Calculated properties

Calculations on a vacancy of In in zinc-blende InP (F-43m) (net spin 1 μB at charge 0 and 2 μB at charge -1, in a metastable form at charge 0) with HSE06 (remark: the same atoms are lower as another defect; may be a broken-symmetry spin state; the spin is unsure; such energies were too low in their lab check) yield a vertical emission energy if radiative (electron capture at charge 0) of 0.64 eV and a vertical photoionization energy (hole release from charge 0) of 0.71 eV.
Calculations on a C atom (in C10H11HfO; bonded to H, 2 C and Hf; one of 10 alike) of the adsorbed product of the step O-Hf(C5H5)2Cl* + H2O → O-Hf(C5H5)2(OH)* + HCl (earlier: HfCp2Cl2 binds at O-H and loses Cl as HCl) on low-cristobalite SiO2 (101) facet terminated by single silanols at 4.9/nm² (0.61 nm⁻² coverage) with r2SCAN ΔSCF on r2SCAN+rVV10 geometries (remark: not checked against measurements; the product may have lower forms) yield a core-level C 1s binding-energy shift (relative to C bonded to H, 2 C and Hf in gaseous HfCp2Cl2) of -0.23 eV, an initial-state part of the C 1s shift (relative to C bonded to H, 2 C and Hf in gaseous HfCp2Cl2) of 0.34 eV and a final-state (screening) part of the C 1s shift (relative to C bonded to H, 2 C and Hf in gaseous HfCp2Cl2) of -0.57 eV.
With DD-PBE0, we obtain for the nitrogen-on-oxygen substitutional defect in InGaZnO4 (amorphous, low density, 5.24 g/cm³) (relative to half a molecule each of N2 and O2, electron chemical potential at the CBM, O site with original nearest neighbours Ga at 1.86, 1.90 Å and Zn at 2.03, 2.27 Å) (remark: a learned potential made the glass; not checked against measurements, and a related check on crystals missed; one site in one model) a formation energy (charge -1) of 2.85 eV.
With r2SCAN+rVV10//rev-vdW-DF2, we obtain for TaF5* → TaF4* + F* on the Si-terminated TaSi2(10-12) surface (remark: the same calculation in rev-vdW-DF2 missed its lab check; the barrier may be too low, as DFT didn't follow the whole path) an activation barrier from the adsorbed reactant of 0.42 eV and an energy of the transition state relative to the gas-phase reactant of -0.50 eV.
Calculations on the complex formed by C on the O site and C on the O site (CO–CO) in monoclinic hafnia (lowest-energy structure taken separately for each charge) with r2SCAN (remark: not checked against measurements) yield a transition level above valence band (+2/+1) of 2.75 eV, a pressure coefficient of the transition level's height above the valence band (+2/+1) of -5 meV/GPa and a pressure coefficient of the transition level's depth below the conduction band (+2/+1) of 10 meV/GPa.
Calculations on gaseous BuPO3H2 (name: butylphosphonic acid) with binary-encounter-Bethe (BEB) theory on Hartree-Fock orbitals with an ωB97M-V threshold (remark: not checked against measurements) yield a peak total electron-impact ionization cross section of 17.1 Å² and an electron energy at the peak of the ionization cross section of 85 eV.
Calculations on the gas-phase protolysis ScCp3 + HCOOH → Sc(HCOO)Cp2 + CpH with ωB97X-D3(BJ) yield a Sc-C distance (reacting bond in the first reactant) of 2.51 Å, a Sc-C Mayer bond order (reacting bond in the first reactant) of 1.66, a Hirshfeld charge on the Sc in the first reactant of 0.43 e, a H-O distance (reacting bond in the second reactant) of 0.97 Å and a H-O Mayer bond order (reacting bond in the second reactant) of 0.95.
Calculations on CHNH* → CNH* + H* on the Si-terminated Mo5Si3(110) surface with harmonic transition-state theory on optB88-vdW//rev-vdW-DF2 (remark: the same calculation in rev-vdW-DF2 missed its lab check on barriers; the barrier may be too low, as DFT didn't follow the whole path; a much lower path may exist) yield a log10 of the forward rate constant in s⁻¹ (200 °C) of 3.0, a log10 of the forward rate constant in s⁻¹ (300 °C) of 5.1, a log10 of the forward rate constant in s⁻¹ (400 °C) of 6.6 and a log10 of the backward rate constant in s⁻¹ (300 °C, per site at unit coverages) of 6.2.
With ωB97M-V//ωB97X-D3(BJ), we obtain for the ionizing electron–Ru(CO)(N2) collision in the gas phase that yields the Ru(CO) cation, a neutral N2 fragment and 2 free electrons (remark: not checked against measurements) a thermochemical threshold energy at 0 K of 8.16 eV.
With HSE06 (relaxed in HSE06), we obtain for H interstitial in amorphous In-Ga-O (In:Ga = 1:1) (remark: a learned potential made the glass; not checked against measurements; the RPA puts such levels lower in energy; some of its traps are shallow in r2SCAN, and may ionise in a larger cell) a standard deviation over sites of the transition level (+1/-1) of 0.17 eV and a standard deviation over sites of the transition level (+1/-1, after any downhill hop at each charge) of 0.16 eV.
Calculations on interstitial B in HfZrO4 (P-1) (an ordered alloy) with HSE06 (remark: a lower state may be missing; the host's gap may be too narrow; this method missed its lab check) yield a transition level above valence band (+3/+1) of 3.94 eV and a transition level below conduction band (+3/+1) of 1.51 eV.
Calculations on the reaction CoCp(CO)2* → Co(CO)2* + (Cp)* on Co/Si-terminated CoSi2(110) with r2SCAN+rVV10//rev-vdW-DF2 (remark: this method puts whole depositions too far uphill) yield a reaction energy (each species adsorbed separately) of -0.67 eV.
With PBEsol on HSE06 geometries, we obtain for the complex formed by N on the C site and B on the C site (NC–BC) in 4H-silicon carbide (4H polytype, charge +1, spin 1/2, on the hexagonal site of C and the quasi-cubic site of C, about C1 symmetry, nucleus: B with 4 Si at 1.92 to 2.00 Å, part of the defect and with the most spin) an isotropic ¹¹B hyperfine coupling a of 8.25 MHz, an axial ¹¹B hyperfine coupling b (A∥ = a + 2b) of 16.1 MHz, a quadrupole coupling eQVzz/h of ¹¹B of 1.37 MHz and a net spin on the atom (in its Voronoi cell) of 0.232 electrons.
With ωB97M-V//ωB97X-D3(BJ), we obtain for the gas-phase dissociative electron attachment e⁻ + BMe2Cl → BMeCl + CH3⁻ (remark: not checked against measurements) a thermochemical threshold energy at 0 K of 4.50 eV.
Calculations on gaseous MnO2 (name: manganese dioxide) with B2GP-PLYP-D3(BJ)//ωB97X-D3(BJ) (remark: not checked against measurements; the double hybrid and the other functionals disagree; spin-contaminated; a ground state's spin is unsure; an electronic state is unsure) yield an adiabatic ionization energy of 11.74 eV.
Calculations on an As dangling bond (backed by one As, one Ga and one In) near the interface of Al2O3 on As-terminated In0.5Ga0.5As(001) (1.4 Å into the In0.5Ga0.5As from interface 2, the lower As-terminated (001) face of In0.5Ga0.5As against Al2O3, total charge 0, reaction: As• + H2 → As-H + H) with RPBE (remark: one path at one site in one model; a route with other bond changes is lower; the released atom ends up bonded, not free; the end was held apart, and is no minimum; a doubtful saddle; no saddle lies above both ends; not checked against measurements) yield a reverse barrier of 0.00 eV.